| crystal | case | method | remark | result |
|---|---|---|---|---|
| the reaction CH3CH(CH3)NCHCHO* + O* → CH3CH(CH3)NCHCO* + OH* on Ni(111) | - | optB88-vdW//rev-vdW-DF2 | the same calculation in rev-vdW-DF2 missed its lab check | activation barrier from the separately adsorbed reactants 1.25 eV |
| neutral O atom interacting with a neutral Rb atom in vacuum | lowest-energy electronic solution found | scalar-relativistic r2SCAN | - | highest occupied orbital energy (0.15 Å apart) -4.44 eV; highest occupied orbital energy (0.2 Å apart) -4.43 eV; highest occupied orbital energy (0.25 Å apart) -3.96 eV; highest occupied orbital energy (0.3 Å apart) -4.01 eV; highest occupied orbital energy (0.35 Å apart) -4.26 eV; highest occupied orbital energy (0.4 Å apart) -4.51 eV |
| zinc blende GaSb | fluorine replacing antimony (F_Sb) | HSE | - | distance from the F atom to its nearest neighbour, Ga (charge +2) 2.04 Å; displacement of the F atom from the lattice site (charge +2) 0.98 Å; distance from the F atom to its nearest neighbour, Ga (charge 0) 2.04 Å; displacement of the F atom from the lattice site (charge 0) 1.18 Å; distance from the F atom to its nearest neighbour, Ga (charge -2) 1.91 Å; displacement of the F atom from the lattice site (charge -2) 1.24 Å |
| aqueous conversion of [Zn(C2O4)(OH)(H2O)2]⁻ (distorted trigonal bipyramidal, singlet, ligand bound by 2 carboxyl O) to [Zn(C2O4)(OH)(H2O)]⁻ (tetrahedral, singlet, ligand bound by 2 carboxyl O) | balanced by liquid water; ligand, in any protonation state: oxalate | PBE0-D3(BJ)/SMD//B3LYP-D4 with no outer waters | not checked against measurements | standard Gibbs energy change at 25 °C -6.0 kJ/mol |
| C at the asymmetric 35.4° grain boundary (1 -4 1)/(-11 -4 5) (Σ27) in bcc Mo | lowest-lying configuration found, 6.33 solute atoms nm⁻² | r²SCAN | the solute changed the boundary's structure | shortest C-Mo distance 2.06 Å; mean Bader charge of the C solute atoms -1.48 e; mean Voronoi volume of the C solute atoms 10.4 Å³ |
| fourth intermediate in the aqueous cleavage of the Si-N bond of Si(NHSiH3)2(NH2)-NH2 (a cluster model of silicon nitride) by water (helped by H3PO4) | 3 further explicit waters, etchant at 1 mol/L, associative path; at this point: adduct | ωB97M-V/SMD//B3LYP-D4 | - | Si-N Wiberg bond order (bond to the leaving group) 0.46; intrinsic atomic orbital charge on the central Si 1.69 e; intrinsic atomic orbital charge on the leaving N -0.75 e |
| clean NiSi(010) (Pnma setting, b the shortest axis) | reaction MoOCl4 → MoOCl3* + Cl*, in-plane cell area 1.13 nm² | r2SCAN+rVV10 | a structure isn't fully relaxed; the slab has a lower form | Bader charge of the reacting Ni atom at the transition state -0.27 e; Bader charge of the reacting Si atom at the transition state 0.85 e; Bader charge of the reacting Mo atom at the transition state 1.62 e; Bader charge of the reacting Cl atom at the transition state -0.76 e |
| 3C-SiC (F-43m) with Ga on 1.56% of the Si sites (7.6×10²⁰ cm⁻³) | periodic array of neutral dopants, at the undoped r2SCAN lattice | r²SCAN | not checked against measurements | mean linear lattice strain if the cell were freed 0.108 %; linear lattice strain per dopant density 1.42 Å³; calculated change in the band gap from the dopants' lattice strain alone 0.002 eV |
| a-HfO2 slab with 6.7 surface OH per nm² | inhibitor layer of trimethylamine (bound by NMe3 → NMe3*), in-plane cell area 1.19 nm² | rev-vdW-DF2//r2SCAN+rVV10 | r2SCAN+rVV10 missed its lab check on layers' densities and losses; one patch of a glass that a learned potential made; this layer may not form | reaction energy per added molecule (from 0 to 0.8 per nm²) -1.00 eV |
| ruthenium (0001) substrate carrying an adsorbed layer of atomic iodine | slab cell with a surface area of 1.02 nm² | rev-vdW-DF2 | - | work function (3.9 per nm²) 4.36 eV; mean Bader charge per adsorbate (3.9 per nm²) -0.17 e; work function (4.9 per nm²) 4.36 eV; mean Bader charge per adsorbate (4.9 per nm²) -0.18 e; work function (5.9 per nm²) 4.43 eV; mean Bader charge per adsorbate (5.9 per nm²) -0.18 e |
| ZrO2 (polar orthorhombic Pca2₁) doped with Y on 6.25% of the cation sublattice and charge-balanced by vacancies on 1.56% of O sites | uniform switching through the tetragonal structure, (111) film, ε_biax = +1%, one quasirandom Zr30Y2O63 cell | r2SCAN+rVV10 | this method missed its lab check; real films switch at far lower fields | intrinsic coercive field from the path's steepest slope (forward) 6.8 MV/cm; intrinsic coercive field from the path's steepest slope (backward) 5.2 MV/cm |
| methylated amorphous SiO2 (a model of SiOCH), with 2.8 Si-CH3 and 1.4 OH per nm² | tetrakis(dimethylamido)hafnium adsorbed on a full inhibitor layer of butylphosphonic acid (bound by BuPO3H2 + OH* → PC4H10O3* + H2O; 0.7 per nm²), 1.45 nm² cell, gas at 10 Pa | transition-state theory on HSE06-D3(BJ)//r2SCAN+rVV10 | not checked against measurements; one patch of a glass that a learned potential made; the slab may have a lower form; with estimated vibrations | log10 of the equilibrium fractional coverage by the intact molecule, ignoring reactions (250 °C) -7.6 |
| a free-standing (112) film of 8 cation layers cut from tetragonal (P42/nmc) Hf0.5Zr0.5O2 | indexed on a 3.6 × 3.6 × 5.2 Å cell, Hf and Zr in alternate planes, with 3 HCl taken up on each face per 37 Å² cell | one-shot HSE06 on r2SCAN+rVV10 orbitals and geometries | not checked against measurements; it may have no barrier to the lower form; sensitive to the arrangement of H; only metastable; the k-mesh can miss a band edge | electron affinity (from the bulk band edge, mean of both faces) 3.81 eV |
| amorphous Si3N4 surface with 4.3 NH2 nm⁻² and 4.3 NH nm⁻² | tricarbonyl(cycloheptatriene)molybdenum adsorbed, in-plane cell area 1.16 nm² | transition-state theory on ωB97M-V//r2SCAN+rVV10 | not checked against measurements; one patch of a glass that a learned potential made; the slab has a lower form | Arrhenius activation energy of molecular desorption (250 °C) 0.85 eV; log10 of the rate constant of molecular desorption in s⁻¹ (150 °C) 7.6; log10 of the rate constant of molecular desorption in s⁻¹ (250 °C) 9.5; log10 of the rate constant of molecular desorption in s⁻¹ (350 °C) 10.9; log10 of the rate constant of molecular desorption in s⁻¹ (450 °C) 11.8 |
| dissociative ionization of gaseous V(SH)3 to V(SH)2⁺ + SH + 2e⁻ by electron impact | - | PBE0-D3(BJ)//ωB97X-D3(BJ) | not checked against measurements | thermochemical threshold energy at 0 K 10.86 eV |
| carbon-doped oxide (SiCOH) with two CH3 for every three Si (amorphous Si27C18O45H54 model) | reaction Si-CH3 + H2 → Si-H + CH4 of one molecule with one Si-CH3 bond, a single typical 1.83 Å bond between the attacked Si (bound to 3 O, 1 C) and the leaving C (bound to 3 H, 1 Si, angles to the bond 109°, 110°, 113°) | transition-state theory on r2SCAN+rVV10 | not checked against measurements; the glass is a bond-switching model; other bonds change too; no tunnelling or back reaction | log10 of the prefactor in s⁻¹ (including the zero-point term, 25 °C) 8.3; log10 of the rate constant in s⁻¹ (once the molecule is beside the bond, 400 °C) -14.7; log10 of the rate per bond in s⁻¹ (in equilibrium with the gas at 1 bar, 400 °C) -16.9; log10 of the prefactor in s⁻¹ (including the zero-point term, 400 °C) 8.4; log10 of the rate constant in s⁻¹ (once the molecule is beside the bond, 900 °C) -5.0; log10 of the rate per bond in s⁻¹ (in equilibrium with the gas at 1 bar, 900 °C) -7.1 |